Calculated properties

tetragonal InSb₂O₄Br (No. 123) was studied in HSE12s, where its theoretical widest band gap in the vicinity of the Fermi level equals 1.893 eV and its theoretical ε(lowest unoccupied) − ε(highest occupied) equals 1.893 eV.

Within r²SCAN, the (110) surface of LaCoPdSb2 (P4/nmm) (4.5 Å film) is found to have a specific surface energy of 0.86 J m-2.

rhombohedral Sb₃Se₄ (No. 166) was studied in rVV10, where its formation enthalpy equals -0.18 eV per atom.

YAuAgGa (Imm2) was studied in HSE, where its mean density of states in a window of roughly ±0.4 eV centred on E_F equals 0.295 states/eV per atom.

Within GGA-PBEsol, Re on the Ti site (Re_Ti) in L12 TiRh₃ (Re doping level: 12.5%) is found to have a mean density of states in a window of roughly ±0.4 eV centred on E_F of 0.756 states/eV per atom.

Within GGA-PBEsol, Rh on the Ge site (Rh_Ge) in monoclinic Ge₂N₂O (No. 8) (1 of 12 replaced) (remark: doubtful: it relaxed to a cell whose proportions differ from the given one's by over 8%) is found to have a ΔE_sub of 4.67 eV.

Within HSE, a neutral Ge vacancy in Zr2RuGe2 (P4/mbm) (30-atom cell, from the pure elements) (remark: doubtful: it includes the strain energy of another functional's geometry) is found to have an E_form of 3.79 eV.

Within r²SCAN, Pb on the As site (Pb_As) (5-fold site) in orthorhombic Ba₂Ag₄SbAs₃ (No. 21) (1 of 9 replaced) is found to have a mean density of states in a window of roughly ±0.4 eV centred on E_F of 0.332 states/eV per atom.

triclinic Cu₄Hg₂Si₂Te₇S (No. 1) was studied in GGA-PBEsol, where its formation enthalpy equals -0.09 eV per atom.

The (010) surface of KZrSe2F (P21/m) (7.7 Å film) was studied in HSE, where its theoretical lowest direct band-gap energy E_dir equals 2.953 eV.

The (010) surface of In2PSb (Cm) (6.6 Å film) was studied in r²SCAN, where its VBM depth below vacuum equals 5.09 eV.

tetragonal Ta₅Te₄ (No. 87) was studied in HSE, where its atomic volume equals 21.3 Å3/atom.